With PET-MAD-S 1.6 (machine-learned potential), we obtain for Cu3AgPb2Te6 (space group P1, triclinic) a transverse acoustic velocity vT in polycrystalline form of 1.258 km s⁻¹ and a θD from elastic constants of 134.5 K. With r2SCAN meta-GGA, we obtain for Ti4Au4AlTl3 (space group P-43m) a transverse acoustic velocity vT in polycrystalline form of 1.930 km s⁻¹ and a θD from elastic constants of 235.3 K. Calculations on Cd2Hg2MgZn5Se10 (space group Pm, monoclinic) with PET-OMAD-S (machine-learned potential) yield a transverse acoustic velocity vT in polycrystalline form of 1.822 km s⁻¹ and a θD from elastic constants of 208.1 K. Calculations on NbMoN2 (space group P-31m) with DFT (PBEsol) yield a transverse acoustic velocity vT in polycrystalline form of 4.664 km s⁻¹ and a θD from elastic constants of 712.8 K. With PET-OMAD-S (machine-learned potential), we obtain for Zr6SiGe5 (space group C2) a transverse acoustic velocity vT in polycrystalline form of 3.187 km s⁻¹ and a θD from elastic constants of 401.2 K. Calculations on In3GaP2Sb2 (space group Amm2, orthorhombic) with GAM yield a transverse acoustic velocity vT in polycrystalline form of 2.329 km s⁻¹ and a θD from elastic constants of 246.2 K. With r2SCAN meta-GGA, we obtain for PtRh3Ni2Al6 (space group I4mm, tetragonal) a transverse acoustic velocity vT in polycrystalline form of 3.241 km s⁻¹ and a θD from elastic constants of 459.6 K. Calculations on Ti4Ir2Co (space group R-3m, rhombohedral) with DFT (PBEsol) yield a transverse acoustic velocity vT in polycrystalline form of 2.430 km s⁻¹ and a θD from elastic constants of 327.1 K. Calculations on CoPtIr2Ge2Si6 (space group Pm) with PET-OMat-S (machine-learned potential) yield a transverse acoustic velocity vT in polycrystalline form of 1.677 km s⁻¹ and a θD from elastic constants of 226.6 K. Calculations on CsKO8BrCl (space group R3m, rhombohedral) with DFT (PBEsol) yield a transverse acoustic velocity vT in polycrystalline form of 1.306 km s⁻¹ and a θD from elastic constants of 166.9 K. Calculations on MgHgZn2Te3Se (space group P1, triclinic) with r2SCAN meta-GGA yield a transverse acoustic velocity vT in polycrystalline form of 1.830 km s⁻¹ and a θD from elastic constants of 196.8 K. With PET-MAD-S 1.6 (machine-learned potential), we obtain for ZnCd4SeS4 (space group P1) a transverse acoustic velocity vT in polycrystalline form of 1.942 km s⁻¹ and a θD from elastic constants of 223.6 K. With Stillinger-Weber (force field), we obtain for ZnCdHg3S2Te3 (space group Pm) a transverse acoustic velocity vT in polycrystalline form of 1.584 km s⁻¹ and a θD from elastic constants of 173.2 K. With PET-OMat-S (machine-learned potential), we obtain for Ni3Co2Pt (space group Pm, monoclinic) a transverse acoustic velocity vT in polycrystalline form of 2.821 km s⁻¹ and a θD from elastic constants of 412.1 K. Calculations on PtCu5Ni (space group P1, triclinic) with PET-OMat-S (machine-learned potential) yield a transverse acoustic velocity vT in polycrystalline form of 2.239 km s⁻¹ and a θD from elastic constants of 325.0 K. With PET-OMat-S (machine-learned potential), we obtain for BaPb4Te4S (space group Immm, orthorhombic) a transverse acoustic velocity vT in polycrystalline form of 1.467 km s⁻¹ and a θD from elastic constants of 149.2 K. With MACE-MPA-0 (machine-learned potential), we obtain for CaZrAsPO8 (space group Cm, monoclinic) a transverse acoustic velocity vT in polycrystalline form of 3.258 km s⁻¹ and a θD from elastic constants of 442.1 K. With PET-OMAD-S+D3(BJ) (machine-learned potential), we obtain for InGa2Al3SbP5 (space group R3) a transverse acoustic velocity vT in polycrystalline form of 3.065 km s⁻¹ and a θD from elastic constants of 365.0 K. With PET-OMat-S (machine-learned potential), we obtain for HfZr3Ir4Ni4 (space group Cm) a transverse acoustic velocity vT in polycrystalline form of 2.204 km s⁻¹ and a θD from elastic constants of 292.9 K. With DFT (PBEsol), we obtain for Mn4CoPd2Ni (space group I4/mmm, tetragonal) a transverse acoustic velocity vT in polycrystalline form of 2.743 km s⁻¹ and a θD from elastic constants of 388.1 K. Calculations on CsRbNa2Cu2P2 (space group Pm, monoclinic) with DFT (PBEsol) yield a transverse acoustic velocity vT in polycrystalline form of 1.722 km s⁻¹ and a θD from elastic constants of 191.4 K. With SevenNet-l3i5 (machine-learned potential), we obtain for Sr3Zn6Al3Si2Ge (space group C2, monoclinic) a transverse acoustic velocity vT in polycrystalline form of 2.096 km s⁻¹ and a θD from elastic constants of 256.9 K. With DFT (PBEsol), we obtain for Ru2Co3Ni (space group P3m1, trigonal) a transverse acoustic velocity vT in polycrystalline form of 3.484 km s⁻¹ and a θD from elastic constants of 511.3 K. Calculations on Nb3WRh4Ni8 (space group I4/mmm, tetragonal) with MACE-MPA-0 (machine-learned potential) yield a transverse acoustic velocity vT in polycrystalline form of 3.290 km s⁻¹ and a θD from elastic constants of 462.9 K. With EAM (force field), we obtain for Ta2Ti3WMo10 (space group Pmmm, orthorhombic) a transverse acoustic velocity vT in polycrystalline form of 3.081 km s⁻¹ and a θD from elastic constants of 405.4 K. Calculations on Li2MgSnSe2S2 (space group Pc, monoclinic) with SevenNet-0 (machine-learned potential) yield a transverse acoustic velocity vT in polycrystalline form of 1.988 km s⁻¹ and a θD from elastic constants of 227.9 K. Calculations on Mo6NiRh (space group Pm-3, cubic) with PET-OMat-S (machine-learned potential) yield a transverse acoustic velocity vT in polycrystalline form of 2.774 km s⁻¹ and a θD from elastic constants of 377.1 K. Calculations on Ba2SrAg12 (space group Fmmm, orthorhombic) with MACE-MPA-0 (machine-learned potential) yield a transverse acoustic velocity vT in polycrystalline form of 1.032 km s⁻¹ and a θD from elastic constants of 118.3 K. With r2SCAN meta-GGA, we obtain for B5P2AsBiSb (space group P1, triclinic) a transverse acoustic velocity vT in polycrystalline form of 4.526 km s⁻¹ and a θD from elastic constants of 603.6 K. With PET-OMAD-S (machine-learned potential), we obtain for Zr4N4TeSe (space group C2/m, monoclinic) a transverse acoustic velocity vT in polycrystalline form of 3.264 km s⁻¹ and a θD from elastic constants of 433.3 K. With PET-OMat-S (machine-learned potential), we obtain for Ag2CdGeTeS3 (space group P1, triclinic) a transverse acoustic velocity vT in polycrystalline form of 1.715 km s⁻¹ and a θD from elastic constants of 194.3 K. With SevenNet-0 (machine-learned potential), we obtain for Sc2TaNbPd12 (space group I4/mmm, tetragonal) a transverse acoustic velocity vT in polycrystalline form of 2.001 km s⁻¹ and a θD from elastic constants of 267.6 K.